Calculated properties

Compound	Space group	System	Theory	Remark	Result
silylation channel of the gas-phase SnCl$_2$ + Si$_2$Cl$_6$ reaction leading to Sn(SiCl$_3$)Cl + SiCl$_4$	-	-	transition-state theory with Eckart tunneling on PBE0-D3(BJ)//ωB97X-D3(BJ)	not checked against measurements	log₁₀[k$_∞$(100 °C)/(cm³ molec⁻¹ s⁻¹)] -32.1; log₁₀[k$_∞$(200 °C)/(cm³ molec⁻¹ s⁻¹)] -28.6; log₁₀[k$_∞$(300 °C)/(cm³ molec⁻¹ s⁻¹)] -26.3; log₁₀[k$_∞$(400 °C)/(cm³ molec⁻¹ s⁻¹)] -24.6
first transition state (TS1) for OH⁻ attack on Si(GeH$_3$)(SiH$_3$)(OH)-GeH$_3$ (a cluster representing SiGe) leading to Si–Ge bond rupture in water	-	3 further explicit waters, etchant at 1 mol/L, associative path; at this point: Si-O forms	B3LYP-D4/C-PCM	-	Si-Ge bond distance (bond to the leaving group) 2.392 angstrom; magnitude of the imaginary wavenumber 121 cm-1; silicon–oxygen separation along the forming bond 2.413 angstrom; attack angle relative to the bond to the leaving group 82 °
(111)-oriented CoSi$_2$ with a bare surface ending in the atomic planes Si, Co, Si	-	Cl atom (in Cl2Ga; bonded to Ga, and to Si of the surface) of reacted GaCl3 (split into Cl2Ga (on Co and Si) and Cl (on Co and Si)), coverage 0.91 per nm²	r2SCAN on r2SCAN+rVV10 geometries	other products may be lower	Bader charge on Cl in the ground state -0.69 e; net Bader charge of the core-ionized chlorine atom, core-hole charge included -0.07 e; ΔN$_{Bader}$ of the adsorbate (core-hole state minus ground state, overestimates charge transfer) 0.53
non-crystalline In–Ga–Zn oxide with [In]:[Ga]:[Zn] = 2:3:1	-	O atom (bonded to 3 Ga; 2.49 Å from the defect) at interstitial H (charge -1; as H on metal; nearest metals Ga at 1.7 Å, In at 2.2 Å, Ga at 2.8 Å, Zn at 2.9 Å and In at 3.0 Å)	HSE06 on r2SCAN geometries	such values missed their lab check; a learned potential made the glass; usually not the lowest form at this charge; includes a lasting rearrangement of the glass	NQCC C_Q for ¹⁷O 5.39 MHz
tungsten on the Al sublattice at the Σ5 (310)[001] symmetric tilt grain boundary in L1₂-ordered Al$_3$Sc	-	0.95 solute atoms per nm²	GGA-PBEsol	not checked against measurements	E$_{seg}$ at the most stable site vs. the same site type in bulk Al$_3$Sc (negative if bound) -1.41 eV
Ir atom inserted into amorphous SrTiO$_3$	-	charge +1, mean over cells	r²SCAN	a learned potential made the glass	Bader charge on the iridium (Ir) atom at the migration transition state 0.40 e; transition-state total magnetic moment for migration 0.0 μ_B; distance from Ir to its nearest atom at the transition state of migration 1.94 angstrom; E$_{strain}$ of the glass (transition state of migration) 2.76 eV
amorphous HfO$_2$ with an OH coverage of 6.7 nm⁻²	-	etch step *Hf + *OH + HF(g) + NH3(g) → *Hf-F + H2O(g) + NH3(g) (HF turning OH into H2O, with NH3 as the proton's relay), 1.19 nm² cell	ωB97M-V//r2SCAN+rVV10	not checked against measurements; a better way to the gas may need less; a higher saddle may lie on the way; one patch of a glass that a learned potential made; the saddle covers only a later part of the step	overall barrier including desorption (largest rise from any state to a later one) 1.89 eV
[Sn(C$_2$H$_3$O$_2$)$_2$(OH)$_2$(H$_2$O)$_2$]⁰(aq)	-	octahedral, singlet, ligand bound by 2 carboxyl O; ligand, in any protonation state: acetate	ωB97M-V/SMD//B3LYP-D4 with no outer waters	-	HOMO energy -10.758 eV; E(LUMO) (may correspond to a diffuse state) 0.336 eV; ΔG$_{solv}$ (implicit solvent) -104.6 kJ mol⁻¹; electric dipole moment (μ) 5.80 D
4H-SiC	-	C–N complex (C$_\text{Si}$–N$_\text{C}$), in its lowest form at each charge	r²SCAN	not checked against measurements	acceptor ionization energy (−1/0) 2.42 eV; shift per unit pressure of the (0/-1) defect level measured from the valence band edge, E$_T$ − E$_V$ 3 meV/GPa; pressure coefficient of E$_C$ − ε(0/-1) 0 meV/GPa
amorphous In-Ga-O with In:Ga = 1:1	-	Ga atom (bonded to 5 O; to 4 O without the defect; 3.74 Å from the defect) at interstitial H (charge -1; as a hydroxyl; nearest metals In at 2.5 Å, In at 2.5 Å, In at 2.6 Å, In at 2.8 Å and Ga at 3.0 Å)	r²SCAN	such values missed their lab check; a learned potential made the glass; metals trap two of the electrons, and in HSE06 such forms are almost never as stable as charge +1; includes a lasting rearrangement of the glass	⁷¹Ga quadrupole coupling constant (C_Q) 16.2 MHz; quadrupole asymmetry parameter η 0.66
bare, unpassivated (101) surface of the anatase polymorph of TiO$_2$	-	surface O atom (bonded to 2 Ti, and to Ga of the adsorbate; level with the adsorbate-free surface's top heavy atom) beside intact adsorbed GaEt3, coverage 0.86 per nm²	r2SCAN on r2SCAN+rVV10 geometries	-	Bader charge on O in the ground state -1.14 e; net Bader charge of the core-ionized oxygen atom, core-hole charge included -0.74 e
gas-phase oxidative addition Ir(EtCp)(CO) + H2O → IrH(EtCp)(OH)(CO)	-	-	r2SCAN-D4//ωB97X-D3(BJ)	the same calculation in ωB97M-V missed its lab check on activation energies; strong spin-orbit coupling is left out	ΔH‡(298 K) relative to separated reactants on the singlet surface -41.6 kJ mol⁻¹
alpha-quartz SiO$_2$	#154	Mg–vacancy complex (Mg$_\text{Si}$–V$_\text{O}$), net spin 1 μB at charge -1 and 0 μB at charge -2, in a metastable form at charge -2	r²SCAN	such barriers missed their lab check, and real ones can be far lower	classical barrier to electron trapping by the defect in charge state -1, from configuration-coordinate curves 0.01 eV; ΔE$_b$ for e⁻ capture (Marcus), initial charge state -1 0.03 eV; Marcus hole-capture barrier, q = -2 1.16 eV
reaction Al(N(CH3)2)3* + ZrCp2Cl2* → Al(N(CH3)2)3Cl* + ZrCp2Cl* on Al-terminated D023-ZrAl3(110)	-	-	optB88-vdW//rev-vdW-DF2	the same calculation in rev-vdW-DF2 missed its lab check	activation barrier from reactants adsorbed at infinite separation 1.20 eV
InN	P63mc	wurtzite structure, in shear on (10-10) along [-12-10], other stresses relaxed	r²SCAN	-	d(In–N) of the most stretched bond at shear strain γ = 17.5% 2.183 angstrom; d(In–N) of the most stretched bond at shear strain γ = 21% 2.188 angstrom; d(In–N) of the most stretched bond at shear strain γ = 24.5% 2.193 angstrom; d(In–N) of the most stretched bond at shear strain γ = 26.2% 2.196 angstrom; d(In–N) of the most stretched bond at shear strain γ = 28% 2.198 angstrom
Al$_3$Ir	#194	freestanding 0.85-nm-diameter nanowire oriented along the [2$\bar{1}$$\bar{1}$0] direction, 16 atoms per repeat, as Al12Ir4, 300 K, current along the wire	PBEsol + non-self-consistent spin-orbit coupling on rescaled r2SCAN geometries	not checked against measurements; partly reconstructed from the ideal cut	G$_{ball}$ (ΔE$_F$ = -0.2 eV) 1.11 G₀; G$_{ball}$ (ΔE$_F$ = -0.1 eV) 1.86 G₀; G$_{ball}$ (ΔE$_F$ = +0.1 eV) 2.93 G₀; G$_{ball}$ (ΔE$_F$ = +0.2 eV) 3.04 G₀